First-principles data

- a-WSiP (atomic ratio W:Si:P = 70:20:10): r²SCAN (remark: a learned potential made the glass) specific mass 15.0 g/cc
- a-Co-B-Si-Fe (16 at.% B, 12 at.% Si and 5 at.% Fe, balance Co): r²SCAN (remark: a learned potential made the glass) specific mass 7.82 g/cc
- melt-quenched amorphous Se-Ge-Te (35 at.% Ge and 17 at.% Te, balance Se): r2SCAN+rVV10 (remark: a learned potential made the glass) specific mass 4.60 g/cc
- amorphous Ta65Ga35 oxide: r2SCAN+rVV10 (remark: a learned potential made the glass) specific mass 6.55 g/cc
- melt-quenched amorphous tantalum germanium titanium oxide (Ge/(Ta+Ge+Ti) = 0.26, Ti/(Ta+Ge+Ti) = 0.22): r2SCAN+rVV10 (remark: a learned potential made the glass) specific mass 6.02 g/cc